DFT results

BEEF-vdW on rescaled rev-vdW-DF2 geometries predicts that the Pt_Ru defect 4.2 Å beneath the CsCl-type RuSi(110) surface with mixed Ru/Si termination (remark: the same calculation in rev-vdW-DF2 missed its lab check on pure metals) has a substitution energy of Pt for Ru relative to bulk Pt and bulk Ru of 0.80 eV. r²SCAN+rVV10 on rescaled rev-vdW-DF2 geometries gives the Al_Ni substitutional defect 0.7 Å beneath the Ni-terminated (100) surface of δ-Ni$_2$Si (axes b < a < c, Al relaxes off the site) (remark: the same calculation in rev-vdW-DF2 missed its lab check on pure metals; the clean slab may be magnetic) an energy to replace one nickel atom with aluminum, using solid aluminum and ferromagnetic solid nickel as reservoirs of 0.13 eV. RPBE on rescaled rev-vdW-DF2 geometries predicts that substitutional Al at a site 2.2 Å below the Nb(110) surface (remark: the same calculation in rev-vdW-DF2 missed its lab check on pure metals) has a substitution energy of Al for Nb relative to bulk Al and bulk Nb of -0.44 eV and an impurity segregation energy, E(this site) − E(same site type 4.6 Å deep) of 0.25 eV. BEEF-vdW on rescaled rev-vdW-DF2 geometries predicts that Hf substituting for one Al atom at a depth of 4.2 Å in Al/Ni-terminated NiAl(110) (remark: the same calculation in rev-vdW-DF2 missed its lab check on pure metals) has a substitution energy of Hf for Al relative to bulk Hf and bulk Al of 0.81 eV. BEEF-vdW on rescaled rev-vdW-DF2 geometries gives Si-terminated hexagonal MoSi$_2$(10$\bar{1}$1) with one Mo atom 1.2 Å below the surface replaced by Ta (remark: the same calculation in rev-vdW-DF2 missed its lab check on pure metals) a substitution energy of Ta for Mo relative to bulk Ta and bulk Mo of 0.20 eV and an impurity segregation energy, E(this site) − E(same site type 4.6 Å deep) of 0.08 eV. r²SCAN+rVV10 on rescaled rev-vdW-DF2 geometries predicts that one W atom filling a single Ti vacancy 1.0 Å beneath the Si-terminated (111) facet of TiSi$_2$ (C54) (axes a < b < c) (remark: the same calculation in rev-vdW-DF2 missed its lab check on pure metals; the clean surface is partly reconstructed) has a substitution energy of W for Ti relative to bulk W and bulk Ti of 0.84 eV and an impurity segregation energy, E(this site) − E(same site type 4.7 Å deep) of 0.02 eV. rev-vdW-DF2 gives Br-substituted Ta(110) (one host atom replaced in the top layer) (Br relaxes off the site) (remark: this method missed its lab check on pure metals) an E$_f$(Br_Ta) vs. HBr(g) − 0.5 H$_2$(g) and solid Ta of -1.45 eV and an impurity segregation energy, E(this site) − E(same site type 4.6 Å deep) of -3.57 eV. BEEF-vdW on rescaled rev-vdW-DF2 geometries predicts that substitutional I at a site 4.4 Å below the W(110) surface (remark: the same calculation in rev-vdW-DF2 missed its lab check on pure metals) has an E$_f$(I_W) vs. HI(g) − 0.5 H$_2$(g) and solid W of 5.01 eV.